| Formula | System | Functional | Remark | ⟨σ_ion v⟩ for Maxwellian electrons at kT_e = 2 eV [m³/s] | ⟨σ_ion v⟩ for Maxwellian electrons at kT_e = 3 eV [m³/s] | ⟨σ_ion v⟩ for Maxwellian electrons at kT_e = 5 eV [m³/s] | ⟨σ_ion v⟩ for Maxwellian electrons at kT_e = 10 eV [m³/s] |
|---|---|---|---|---|---|---|---|
| gaseous MoHF5 | name: pentafluorohydridomolybdenum | binary-encounter-Bethe (BEB) theory on Hartree-Fock orbitals with an ωB97M-V threshold | not checked against measurements; Hartree-Fock's electronic state may differ from DFT's | 1.6e-17 | 2.5e-16 | 3.2e-15 | 2.9e-14 |
| gaseous SeO2Br2 | name: dibromodioxoselenium | binary-encounter-Bethe (BEB) theory on Hartree-Fock orbitals with an ωB97M-V threshold | not checked against measurements | 1.4e-16 | 1.5e-15 | 1.2e-14 | 7.4e-14 |